Computed values

At the rev-vdW-DF2 level, dissociation of adsorbed CH3CH(CH3)CH(CH3)CH3 into CH3CH(CH3)C(CH3)CH3* and H* on Al-terminated RuAl(100) (remark: not checked against measurements) shows a reaction energy E_rxn, non-interacting separate adsorbates of 0.32 eV.
According to RPBE//rev-vdW-DF2, the reaction Cu(CF3C(O)CC(CF3)O)(vtms)* → Cu(vtms)* + CF3C(O)CC(CF3)O* on Cu(111) (vtms: vinyltrimethylsilane, SiC5H12) (remark: this method puts whole depositions too far uphill) has a reaction energy E_rxn, non-interacting separate adsorbates of -0.13 eV.
At the RPBE//rev-vdW-DF2 level, the reaction CH3CHCH2* → CH3CHCH* + H* on Mo(321) (remark: not checked against measurements) shows a reaction energy E_rxn, non-interacting separate adsorbates of -0.15 eV.
According to PBE0-D3(BJ) on r2SCAN+rVV10 geometries, the reaction Si-N + HF → Si-F + H-N of one molecule with one Si-N bond in amorphous Si28B24N54C8H10 cell representing SiBCN with 8 at.% H (at one 1.83 Å bond picked for a low product, with the attacked Si bonded to 3 N and 1 C, and the leaving N to 1 B and 2 Si at angles of 97° and 127° to the bond) (remark: the same calculation in r2SCAN+rVV10 missed its lab check on reaction energies; the glass is a bond-switching model; this glass's gap and easiest reactions may be those of defects) has a reaction energy ΔE referenced to the isolated molecule and the bare glass, negative if favorable of -2.98 eV.
According to optB88-vdW//r2SCAN+rVV10, the reaction MoCl5 → MoCl4* + Cl* at a full inhibitor layer of benzotriazole (bound by benzotriazole + OH* → C6H4N3* + H2O; 3.6 per nm²), less one molecule per cell, on amorphous Al2O3 with 7.2 OH per nm² (1.11 nm² cell) (remark: not checked against measurements; a product has no bond to the surface, and might desorb; one patch of a glass that a learned potential made; other bonds change too; the slab has a lower form) has a reaction energy from the separated reactants to the adsorbed products of -2.10 eV.
At the RPBE//rev-vdW-DF2 level, the reaction Si2H6* → SiH3SiH2* + H* on Si-terminated CoSi2(111) precovered with 5.4 SiCl per nm² (1.12 nm² cell) (remark: not checked against measurements) shows a reaction energy E_rxn, non-interacting separate adsorbates of -0.21 eV.
At the r2SCAN+rVV10//rev-vdW-DF2 level, Ti(CH3)Cl3(ads) → Ti(CH2)Cl3(ads) + H(ads) on Si-terminated C54-phase TiSi2(111) (remark: this method puts whole depositions too far uphill) shows a reaction energy E_rxn, non-interacting separate adsorbates of 0.08 eV.
According to r2SCAN+rVV10, the reaction 2 As (top layer) → As2(g) + a dimer vacancy (desorption of a group V dimer) at the two atoms of one dimer (bare As and bare As) on clean GaAs(001)-c(4×4)β, strained by +3.0% in its plane (the dimer is the middle one of its block, 1.35 nm² cell) (remark: not checked against measurements; for the first to leave a perfect terrace) has a ΔE to the non-interacting products (reaction energy) of 4.38 eV.
At the optB88-vdW//rev-vdW-DF2 level, SiBr(ads) + H(ads) → HBr(ads) + Si(ads) on Si-terminated tetragonal MoSi2(112) (remark: not checked against measurements; the surface itself rearranges) shows a reaction energy E_rxn, non-interacting separate adsorbates of 1.23 eV.
At the optB88-vdW//rev-vdW-DF2 level, dissociation of adsorbed AlH3F into AlH2F* and H* on Al-terminated Al3Ti(110) (remark: this method puts whole depositions too far uphill) shows a reaction energy E_rxn, non-interacting separate adsorbates of -0.09 eV.
According to r2SCAN+rVV10//rev-vdW-DF2, the WOCl4* + SiI3* → WOCl3* + SiClI3* step on the (112) surface of tetragonal WSi2 with Si termination (remark: this method puts whole depositions too far uphill; the surface itself rearranges; an adsorbate has partly split) has a reaction energy E_rxn, non-interacting separate adsorbates of 0.12 eV.
At the r2SCAN+rVV10//rev-vdW-DF2 level, the dissociation of adsorbed Ta(NH)Br to adsorbed TaBr and NH on N-terminated ε-TaN(10-11) (remark: this method puts whole depositions too far uphill) shows a reaction energy E_rxn, non-interacting separate adsorbates of 0.37 eV.
According to r2SCAN+rVV10, the etch step (*Ge)2(*GeH)SiH + F2(g) → (*Ge)(*GeH)SiHF + *GeF (F2 breaking the Si-Ge back bond) on dimerized Si0.5Ge0.5(100)-(2×1) with all dimer atoms singly capped by hydrogen (at the Si that starts bonded to H at 1.49, Ge at 2.38, Ge at 2.39 and Ge at 2.45 Å, whose 2.39 Å bond breaks, 1.22 nm² cell) (remark: not checked against measurements; one random arrangement of the alloy) has a product energy minus the sum of the isolated reactant energies of -6.36 eV.
According to r2SCAN+rVV10//rev-vdW-DF2, the elementary step CHNH2* + * → CHNH* + H* on W(110) (remark: not checked against measurements) has a reaction energy E_rxn, non-interacting separate adsorbates of -1.38 eV.
At the optB88-vdW//rev-vdW-DF2 level, dissociation of adsorbed SiI4 into SiI3* and I* on Si-terminated NbSi2(10-12) (remark: not checked against measurements) shows a reaction energy E_rxn, non-interacting separate adsorbates of -1.58 eV.
According to optB88-vdW//rev-vdW-DF2, the reaction Ni(tmeda)* → Ni(CH3N(CH3)CH2CHN(CH3)CH3)* + H* on Ni(111) (tmeda: tetramethylethylenediamine) (remark: this method puts whole depositions too far uphill) has a reaction energy E_rxn, non-interacting separate adsorbates of 0.51 eV.
At the ωB97M-V//r2SCAN+rVV10 level, the reaction O-H* + MoO2Cl2 → O-MoO2Cl* + HCl at a full inhibitor layer of butylphosphonic acid (bound by BuPO3H2 + OH* → PC4H10O3* + H2O; 3.4 per nm²), less one molecule per cell, on amorphous TiO2 surface with an OH density of 4.1 nm⁻² (1.46 nm² cell) (remark: not checked against measurements; one patch of a glass that a learned potential made; the reference layer relaxed to a lower form; the separated products may be too high) shows an overall reaction energy, separated reactants to separated products of 1.16 eV.
At the r2SCAN+rVV10//rev-vdW-DF2 level, the surface reaction SiF_ads → F_ads + Si_ads on the mixed Ni–Si termination of NiSi(111) (remark: not checked against measurements) shows a reaction energy E_rxn, non-interacting separate adsorbates of -0.47 eV.
At the HSE06-D3(BJ)//r2SCAN+rVV10 level, the reaction Cl* + H* → HCl(g) (recombinative desorption) at neighbouring atoms of two dimers in one row (Ge-Cl and Ge-H) on Si0.75Ge0.25(001)-(2×1) at the Si in-plane lattice parameter (ε = −1.0%), otherwise clean (2.36 nm² cell) (remark: not checked against measurements; one random arrangement of the alloy) shows a ΔE to the non-interacting products (reaction energy) of 1.68 eV, an E_rxn, adsorbed final state, no desorption of 1.21 eV and a ΔE_des of the gaseous product of 0.47 eV.
According to ωB97M-V//r2SCAN+rVV10, the reaction [C4H4N]* + HfCl4 → Cl* + [C4H4N]HfCl3 at a full inhibitor layer of pyrrole (bound by pyrrole + OH* → C4H4N* + H2O; 3.3 per nm²) on amorphous HfO2 surface with an OH density of 6.7 nm⁻² (1.19 nm² cell) (remark: not checked against measurements; in the adsorbed product the ligand only bridges to the surface; one patch of a glass that a learned potential made; other bonds change too) has a reaction energy from the separated reactants to the adsorbed products of -1.11 eV.
At the ωB97M-V//r2SCAN+rVV10 level, the reaction O-H* + Ta(NtBu)(NMe2)3 → O-Ta(NtBu)(NMe2)2* + HNMe2 (Ta(NtBu)(NMe2)3 = (tert-butylimido)tris(dimethylamido)tantalum) on amorphous SiO2 surface with an OH density of 4.1 nm⁻² (1.45 nm² cell) (remark: not checked against measurements; one patch of a glass that a learned potential made; the slab has a lower form) shows a reaction energy from the separated reactants to the adsorbed products of -2.23 eV, an overall reaction energy, separated reactants to separated products of -1.43 eV, an overall reaction energy, separated reactants to separated products (annealed surface) of -1.52 eV and a gaseous product desorption energy of 0.80 eV.
At the r2SCAN+rVV10//rev-vdW-DF2 level, the elementary step CH3C(C)O* + * → CH2C(C)O* + H* on Ru(10-15) (remark: not checked against measurements) shows a reaction energy E_rxn, non-interacting separate adsorbates of -0.41 eV.
At the optB88-vdW//rev-vdW-DF2 level, breakdown of CCHCHCCHC already adsorbed on iridium (111) into CHCCHCHC* and adsorbed C (remark: not checked against measurements) shows a reaction energy E_rxn, non-interacting separate adsorbates of 0.20 eV.
According to optB88-vdW//rev-vdW-DF2, dissociation of adsorbed SiCl3I into SiCl3* and I* on Si-terminated Mo3Si(110) (remark: not checked against measurements; an adsorbed state has a lower form, perhaps behind a barrier) has a reaction energy E_rxn, non-interacting separate adsorbates of -1.41 eV.